First-principles data

1. GeO8SiZr2 in I-4m2: PET-OMAD-S (machine-learned potential) bulk modulus B 205 GPa
2. BaCoNiSb2 in I-4m2: r²SCAN (remark: without LO-TO splitting) top zone-centre optical mode 205 cm-1
3. In3P2Sb in I-4m2, at 2 GPa: r²SCAN lowest zone-centre optic mode frequency (negative when imaginary) 43.65 cm-1, direction-averaged lattice contribution to the thermal conductivity at 300 K 14.94 W/m-K, lattice thermal conductivity perpendicular to the c axis at 300 K 17.34 W/m-K, direction-averaged lattice contribution to the thermal conductivity at 300 K with every element isotopically pure 15.01 W/m-K
4. Ba2CdTeO6 in R-3, +3.6% biaxial strain in the (0001) plane: r²SCAN energy relative to the unstrained structure 23.92 meV per atom, ⟨σ∥⟩ (tension positive) 7.025 GPa
5. Cd2Mg2Se5Zn in Imm2: PBEsol average electron effective mass 0.12 m_e
6. Ni2P2Zr in I4/mmm, -1% biaxial strain in the (100) plane: MS-B86bl mean atomic volume 12.7 Å^3/atom
7. CrNb2Ru in Fm-3m: r²SCAN mean atomic volume 15.2 Å^3/atom
8. AlLuOY2 in P4/mmm: HSE06 bulk modulus B 87 GPa